Calculated properties

With rev-vdW-DF2, we obtain for the reaction Ti(CH3)Cl3* → Ti(CH3)Cl2* + Cl* on Si/Ti-terminated Ti5Si3(0001) (remark: the program warned about an electronic state; it probably has a faster way to split) a breaking Ti-Cl bond distance at the TS of 2.68 angstrom, a magnitude of the TS imaginary frequency with the slab atoms held fixed of 54 1/cm, a net QTAIM charge on the adsorbate in the transition state of -0.72 e and a zero-point energy correction to the forward activation energy of -0.03 eV.